Simulation summary

A Ga atom (bonded to 4 O; 3.65 Å from the defect) at an O vacancy (charge 0; the missing O was bonded to 2 Ga and 1 Zn; nearest metals Zn at 1.6 Å, Ga at 1.7 Å, Ga at 1.7 Å, Ga at 3.2 Å and Ga at 3.7 Å) in a-Ga-Zn-O (cation ratio Ga:Zn = 5:1) was studied in HSE06 on r2SCAN geometries (remark: such values missed their lab check; a learned potential made the glass), where its quadrupole coupling C_Q of ⁷¹Ga equals 15.3 MHz.
A Ga atom (bonded to 4 O; to 5 O without the defect; 3.10 Å from the defect) at interstitial H (charge -1; as a hydroxyl; nearest metals Ga at 2.3 Å, Ga at 2.6 Å, In at 2.7 Å, Ga at 2.8 Å and Ga at 3.1 Å) in amorphous In-Ga oxide (In:Ga = 1:5) was studied in LAK on r2SCAN geometries (remark: such values missed their lab check; a learned potential made the glass; metals trap two of the electrons, and in HSE06 such forms are almost never as stable as charge +1), where its quadrupole coupling C_Q of ⁷¹Ga equals 18.5 MHz.